SevenNet-0 (machine-learned potential) predicts that Pt6InGe (platinum indium germanide) (P4/mmm, #123) has a mean atomic volume of 16.0 Å³/atom.